Computed values

Compound  Symmetry  System  Theory  Strain normal to the (001) plane [%]
Ba2HfZrO6  P4/mmm  -2.4% biaxial strain in the (001) plane  DFT-r2SCAN  1.350
BHg2LiSe4  No. 82  (001) biaxial strain, ε = +1.5%  DFT-r2SCAN  -1.867
BrCs2IO8  No. 119  (001) biaxial strain, ε = +0.5%  DFT-r2SCAN  -0.322
Al2As2InN  No. 119  (001) biaxial strain, ε = +3%  DFT-r2SCAN  -3.715
Cl4OW  No. 79  (001) biaxial strain, ε = +1%  r²SCAN+rVV10  -0.209
GeSiSn2  No. 115  (001) biaxial strain, ε = -1.5%  DFT-r2SCAN  1.232
In4Sn  No. 12  (001) biaxial strain, ε = -1.5%  DFT-r2SCAN  1.890
BIn2P3  No. 119  (001) biaxial strain, ε = -0.5%  DFT-r2SCAN  0.365